DFT results

r2SCAN with semicore states gives an O atom (bonded to 4 Zn at 1.93 to 2.08 Å) in amorphous Ga-Zn mixed oxide with a molar Ga-to-Zn ratio of 1:5 (non-defective cell, melt-quench realization 3) (remark: such values missed their lab check; a learned potential made the glass) a ¹⁷O quadrupolar coupling constant C_Q of 2.19 MHz. PBEsol (partly with r2SCAN force constants) + T-matrix gives Y(Ge) in α-germanium (net charge -1, off-centre Y in the optimised geometry) (remark: not checked against measurements; from a small supercell, whose images affect the defect strongly; the host's gap nearly or wholly closes in this functional; rough, as an atom is too loosely held to be harmonic; rough, as it relaxed to another structure than r2SCAN's; that move may be an artifact of one k-point; rough, as its distortion may be an artifact of one k-point) a ν_res, lowest resonant scattering frequency of phonons, sharp or broad, from phase shifts of 0.86 THz. ωB97M-V//r2SCAN+rVV10 gives the reaction GaCl(g) + H* → GaHCl* (insertion in a surface bond) at a surface Al atom on H-covered (0001) surface of AlN (75% H coverage of the top-layer atoms, lateral cell area 1.00 nm²) (remark: not checked against measurements; a lower path may exist; other bonds change too) a forward barrier from the beginning of the reaction path of 2.84 eV, an apparent barrier referenced to separated reactants of 0.30 eV and a reverse barrier height Eb,rev of 2.57 eV. optB88-vdW//rev-vdW-DF2 predicts that the reaction W(C6H6)2(g) + 15 O3(g) → W(s) + C6H6(g) + 6 CO2(g) + 15 O2(g) + 3 H2O(g) (remark: this method missed its lab check, putting depositions too far uphill) has a reaction energy without zero-point or thermal corrections of -53.89 eV, a ΔG_rxn (200 °C, each gas at 1 bar) of -59.89 eV, a ΔG_rxn (300 °C, each gas at 1 bar) of -61.21 eV and a ΔG_rxn (400 °C, each gas at 1 bar) of -62.50 eV.